DFT results

formula, symmetry, theory, result
PbNd4Te3, "I4/mmm, #139", r²SCAN+rVV10, formation energy -1.53 eV per atom
Ga2GeTe2, "P-3m1, #164", "the study of doping limits (r²SCAN+rVV10, against HSE06's band edges)", n-type doping limit below the conduction-band bottom -0.01 eV
Ti2TaPtC2Bi, P2/m, r2SCAN meta-GGA, formation energy -0.75 eV per atom
BiOS, "I4/mmm, #139", r²SCAN+rVV10, calculated band gap 0.58 eV
HfOSe, "P2_13, #198", r²SCAN+rVV10, density 9.38 g/cm³; cohesive energy 6.74 eV/atom
Pt3Au2, "Cmcm, #63", r2SCAN meta-GGA, volume 16.2 Å³ per atom
Hg34Cd2O35(O3), "C2, #5", HSE06 hybrid DFT, density 9.54 g/cm³
CaCu5-type lanthanum pentanickel, -, "r²SCAN, from the Fermi surface", mean plasma frequency 3.95 eV
NaZn3GaSe5, "P2_12_12_1, #19", r2SCAN meta-GGA, calculated band gap 1.81 eV
Li4Zn2GaAsS8, "C2, #5", r²SCAN+rVV10, formation energy -0.98 eV per atom
MgZnAl2As2Te2, "Pmc2_1, #26", r2SCAN meta-GGA, net magnetic moment 0.00 μB per atom
Ca2CuAlO3S, "P4/nmm, #129", HSE06 hybrid DFT, calculated band gap 3.24 eV